DFT results

DFT (r2SCAN) gives Mg3Sc2N4 (space group P-3m1) an E_f of -1.21 eV per atom.
DFT (r2SCAN) gives CsBiMoSe5 (space group P21) an E_f of -0.69 eV per atom.
DFT (r2SCAN) predicts that Sc2TiN2 (space group P21/m) has an E_f of -1.67 eV per atom.
DFT (r2SCAN) predicts that Ca3TiOS4 (space group Pca21) has an E_f of -2.28 eV per atom.
DFT (r2SCAN) gives W2In2O5 (space group Immm, No. 71) an E_f of -1.64 eV per atom.
DFT (r2SCAN) gives IrNiMn4 (space group P4/mmm, No. 123) an E_f of -0.28 eV per atom.
DFT (r2SCAN) predicts that ScPt2CuO6 (space group Cmmm, No. 65) has an E_f of -1.37 eV per atom.
DFT (r2SCAN) predicts that SrCuZnF7 (space group C2/c) has an E_f of -2.69 eV per atom.
r2SCAN+rVV10 gives BeAu5VSb3 (space group Pm, No. 6) an E_f of 0.01 eV per atom.
r2SCAN+rVV10 predicts that RuMn3TiP4 (space group P2_1/m, No. 11) has an E_f of -0.69 eV per atom.
r2SCAN+rVV10 predicts that Rb3S2F (space group R-3c, No. 167) has an E_f of -1.70 eV per atom.
r2SCAN+rVV10 predicts that ZnInTe (space group Imm2) has an E_f of -0.24 eV per atom.
r2SCAN+rVV10 gives Fe2BaGeSe6 (space group P42_12, No. 90) an E_f of -0.77 eV per atom.
r2SCAN+rVV10 predicts that BeNO3F (space group P2_12_12_1, No. 19) has an E_f of -1.50 eV per atom.
DFT (r2SCAN) predicts that magnesium orthotitanate (Mg2TiO4) (space group P1, No. 1) has an E_f of -3.07 eV per atom. Experimentally, Mg2TiO4 (Fd-3m) has a formation enthalpy of -2164 kJ/mol (298 K).
DFT (r2SCAN) gives HfSi3 (space group Cmcm) an E_f of -0.31 eV per atom.
r2SCAN+rVV10 gives Fe7Ge (space group C2/m, No. 12) an E_f of -0.07 eV per atom.
r2SCAN+rVV10 predicts that ArSe2 (space group C2/c, No. 15) has an E_f of 0.01 eV per atom.
DFT (r2SCAN) predicts that BiWNb5Ta (space group Pmm2, No. 25) has an E_f of 0.01 eV per atom.
r2SCAN+rVV10 gives Fe3Ir3Ga2B (space group Fmm2) an E_f of -0.19 eV per atom.
DFT (r2SCAN) predicts that IrTiO4 (space group I-4m2, No. 119) has an E_f of -1.91 eV per atom.
r2SCAN+U predicts that NiZnSrO3 (space group P2_1/m, No. 11) has an E_f of -1.89 eV per atom.
DFT (r2SCAN) predicts that Rh2Fe4ThY2Ge2Si4 (space group I4/mmm, No. 139) has an E_f of -0.72 eV per atom.
r2SCAN+U predicts that Mn2SiO6 (space group Pbcn, No. 60) has an E_f of -2.18 eV per atom.